Crystal	Symmetry	Case	Functional	Remark	E_surf [J m-2]
Ho6NiBi2(11-21) slab	P-62m, #189	-	r2SCAN	-	1.02
Bi3Sb(10-14) slab	R-3m, #166	-	r2SCAN+rVV10	perhaps lowered by a distortion	0.35
CaMg8Hg3Zn4S16(001) slab	I-4m2, #119	-	r2SCAN	-	0.66
Ga8O5(BO4)(BO3)3(20-1) slab	Cm, #8	-	r2SCAN	may be polar	0.80
TaW5(131) slab	Cmmm, #65	-	r2SCAN	-	3.46
Sb3O2F5(010) slab	P2/c, #13	-	r2SCAN+rVV10	-	0.26
LiBaB3S6	Cc	(001) surface	r2SCAN	may be polar	0.21
Bi6SbO12(0001) slab	R-3, #148	-	r2SCAN	perhaps lowered by a distortion	0.43
RuBe7Ge8As16(1-10) slab	P1, #1	-	r2SCAN	may be polar	0.77
Ba8Sr7Bi8ZnIn8O48(010) slab	P1, #1	-	r2SCAN	may be polar	1.04
Sc2Ir5GeB2	P4/mbm	(311) surface	r2SCAN	-	1.98
Al4SbP3	Amm2	(100) surface	r2SCAN+rVV10	-	0.92
Ti8C7N(100) slab	Fm-3m, #225	-	r2SCAN	-	1.71
Nb3Mo3SnSi	R3	(3-2-12) surface	r2SCAN	-	2.46
La7YSc8O24(120) slab	Cm, #8	-	r2SCAN	-	1.26
AgTa2F12(10-1) slab	P-1, #2	-	r2SCAN+D4	-	0.19
Mn2Pd3	I4/mmm	(001) surface	RPBE	-	0.99
Al5Sb3Te3(132) slab	Pmm2, #25	-	r2SCAN+rVV10	-	0.65
Fe5Co	Cmmm	(010) surface	r2SCAN	-	2.60
Y16CrMo15O48(121) slab	P-1, #2	-	r2SCAN+U	-	1.63
W15InB16(111) slab	C2, #5	-	r2SCAN	-	2.15
AgPtAsS2	Cmc21	(010) surface	r2SCAN	-	0.56
Ba5O4	I4/m	(100) surface	r2SCAN	-	0.31
CaAu6(110) slab	C2/c, #15	-	r2SCAN	-	0.89